rutile GeO2 (P42/mnm), vacancy on Ge's site, charge -4, no free-carrier scattering, averaged over directions; HSE06 (partly with r2SCAN force constants) + T-matrix and Boltzmann transport (remark: the same calculation in r2SCAN missed its lab check on dopants that give free carriers; the defect's scattering is probably a little low; the change in the bonds probably reaches beyond the atoms calculated; a lower structure may have been missed; this charge state may not be the stable one); threshold defect concentration (lowering the lattice thermal conductivity at 300 K by 10%): 1.6e+19 cm⁻³; threshold defect concentration (lowering the lattice thermal conductivity at 300 K by 50%): 2.3e+20 cm⁻³
periclase (MgO), C dopant on an O site, charge state -2, free-carrier scattering neglected; r2SCAN + T-matrix and Boltzmann transport (remark: this method missed its lab check on dopants that give free carriers; the defect's scattering is probably a little low); threshold defect concentration (lowering the lattice thermal conductivity at 300 K by 10%): 6.1e+19 cm⁻³
zinc-blende GaAs (F-43m), V on Ga's site, neutral, 2 unpaired electrons; HSE06 (partly with r2SCAN force constants) + T-matrix and Boltzmann transport (remark: the same calculation in r2SCAN missed its lab check; leaves out scattering by the defect's spin or reorientation; from a small supercell, whose images affect the defect strongly); threshold defect concentration (lowering the lattice thermal conductivity at 300 K by 10%): 3.5e+19 cm⁻³; threshold defect concentration (lowering the lattice thermal conductivity at 300 K by 50%): 5.1e+20 cm⁻³
beta-Si3N4 (P63/m), Ca on Si's site, charge -2, no free-carrier scattering, averaged over directions; HSE06 (partly with r2SCAN force constants) + T-matrix and Boltzmann transport (remark: the same calculation in r2SCAN missed its lab check on dopants that give free carriers; the defect's scattering is probably a little low; this method makes the pure crystal's conductivity far too high; a defect's relative effect may be much too large); threshold defect concentration (lowering the lattice thermal conductivity at 300 K by 10%): 1.9e+18 cm⁻³; threshold defect concentration (lowering the lattice thermal conductivity at 300 K by 50%): 2.6e+19 cm⁻³
4H-SiC (P63mc, hexagonal), Pd dopant on a C site, 4H, hexagonal carbon site, +2 charge state, electron-phonon scattering neglected, isotropic average; HSE06 (partly with r2SCAN force constants) + T-matrix and Boltzmann transport (remark: the same calculation in r2SCAN missed its lab check on dopants that give free carriers; the defect's scattering is probably a little low; from a small supercell, whose images affect the defect strongly); threshold defect concentration (lowering the lattice thermal conductivity at 300 K by 10%): 3.1e+18 cm⁻³; threshold defect concentration (lowering the lattice thermal conductivity at 300 K by 50%): 4.9e+19 cm⁻³
diamond (C), substitutional Zn impurity, q = +1, 2S = 3, no scattering by free electrons or holes; PBEsol (partly with r2SCAN force constants) + T-matrix and Boltzmann transport (remark: the same calculation in r2SCAN missed its lab check on dopants that give free carriers; leaves out scattering by the defect's spin or reorientation; from a small supercell, whose images affect the defect strongly); threshold defect concentration (lowering the lattice thermal conductivity at 300 K by 10%): 1.6e+18 cm⁻³; threshold defect concentration (lowering the lattice thermal conductivity at 300 K by 50%): 2.5e+19 cm⁻³
alpha-Al2O3, Fe dopant on an Al site, charge state +2, 3 unpaired electrons, free-carrier scattering neglected, directionally averaged; HSE06 (partly with r2SCAN force constants) + T-matrix and Boltzmann transport (remark: the same calculation in r2SCAN missed its lab check on dopants that give free carriers; the defect's scattering is probably a little low; leaves out scattering by the defect's spin or reorientation); threshold defect concentration (lowering the lattice thermal conductivity at 300 K by 10%): 6.2e+19 cm⁻³
w-AlN, Er dopant on an Al site, neutral defect, directionally averaged; PBEsol (partly with r2SCAN force constants) + T-matrix and Boltzmann transport (remark: the same calculation in r2SCAN missed its lab check); threshold defect concentration (lowering the lattice thermal conductivity at 300 K by 10%): 1.4e+18 cm⁻³; threshold defect concentration (lowering the lattice thermal conductivity at 300 K by 50%): 3.9e+19 cm⁻³
rhombohedral GaInZnO4 (R3m, rhombohedral), Si dopant on an In site, ordered structure, charge state +1, phonon-carrier scattering neglected, directionally averaged; PBEsol (partly with r2SCAN force constants) + T-matrix and Boltzmann transport (remark: the same calculation in r2SCAN missed its lab check on dopants that give free carriers; the defect's scattering is probably a little low; the real, disordered material conducts heat much less well); threshold defect concentration (lowering the lattice thermal conductivity at 300 K by 10%): 8.4e+19 cm⁻³
monoclinic HfO2, La dopant on a Hf site, direction-averaged, defect charge -1, carrier-phonon scattering not included; PBEsol (partly with r2SCAN force constants) + T-matrix and Boltzmann transport (remark: the same calculation in r2SCAN missed its lab check on dopants that give free carriers; the defect's scattering is probably a little low; the host's anharmonic force constants fit less well than usual); threshold defect concentration (lowering the lattice thermal conductivity at 300 K by 10%): 5.8e+19 cm⁻³; threshold defect concentration (lowering the lattice thermal conductivity at 300 K by 50%): 8.7e+20 cm⁻³
zinc-blende GaP (F-43m), N on P's site, neutral; r2SCAN + T-matrix and Boltzmann transport (remark: this method missed its lab check); threshold defect concentration (lowering the lattice thermal conductivity at 300 K by 10%): 3.2e+19 cm⁻³; threshold defect concentration (lowering the lattice thermal conductivity at 300 K by 50%): 4.9e+20 cm⁻³
zinc blende AlAs, Sb dopant on an Al site, charge-neutral; HSE06 (partly with r2SCAN force constants) + T-matrix and Boltzmann transport (remark: the same calculation in r2SCAN missed its lab check; from a small supercell, whose images affect the defect strongly; the force constants are rough); threshold defect concentration (lowering the lattice thermal conductivity at 300 K by 10%): 1.1e+18 cm⁻³; threshold defect concentration (lowering the lattice thermal conductivity at 300 K by 50%): 1.8e+19 cm⁻³